Simulation summary

the aqueous equilibrium [SbF(OH)2(H2O)] ⇌ [SbF(OH)3]⁻ + H⁺ by LC-ωPBE-D3(BJ)/SMD//B3LYP-D4 with no outer waters and a literature proton hydration energy (remark: the same calculation in ωB97M-V/SMD missed its lab check; the method's mean absolute error on like measurements is 4.1 log units) => −log₁₀ Ka (T = 25 °C) 10.9
ionization equilibrium C2HF3O2 ⇌ H⁺ + C2F3O2⁻ (aqueous), ligand, in any protonation state: trifluoroacetate by ωB97M-V/SMD//B3LYP-D4 with 12 explicit outer waters (remark: the method's mean absolute error on like measurements is 1.1 log units; a species often fell apart among outer waters) => −log₁₀ Ka (T = 25 °C) -0.3, standard free energy of reaction (ΔG°_r, 25 °C) -1.7 kJ/mol
the aqueous equilibrium [Ru(NH2OH)2(H2O)4]³⁺ ⇌ [Ru(NH2OH)2(OH)(H2O)3]²⁺ + H⁺, ligand, in any protonation state: hydroxylamine by LC-ωPBE-D3(BJ)/SMD//B3LYP-D4 with no outer waters and a literature proton hydration energy (remark: the same calculation in ωB97M-V/SMD missed its lab check; the method's mean absolute error on like measurements is 4.1 log units) => −log₁₀ Ka (T = 25 °C) -4.7
reaction [RuO4] + H2O ⇌ [RuO4(OH)]⁻ + H⁺ in aqueous solution by ωB97M-V/C-PCM//B3LYP-D4 with no outer waters and a literature proton hydration energy (remark: the same calculation in ωB97M-V/SMD missed its lab check) => −log₁₀ Ka (T = 25 °C) 21.5